Computed values

formula; symmetry; case; functional; result; lab value
SrSc2In3; P4/mmm; Cd substituting for In (14-fold site), 1 in 12; DFT (r2SCAN); "lattice parameter a 3.667 Å; c-axis length 11.38 Å; mean dopant-site bond length (CN = 14) 3.293 Å; volume change per atom -0.304 %"; -
(112̄0) lead sulfide surface; P6₃/mmc, No. 194; d_slab = 4.1 Å; HSEsol; calculated lowest direct bandgap 2.351 eV; bulk PbS (rocksalt, Fm-3m): smallest direct gap = 0.41 eV (300 K)
TbAg2Si2; I4/mmm; -; hybrid DFT (HSE06); calculated band-gap energy 0.00 eV; -
BaBi₄O₆Cl₂; I4/mmm, No. 139; -; DFT (r2SCAN); average DOS within approximately ±0.4 eV of the Fermi level 0.115 states/eV per atom; -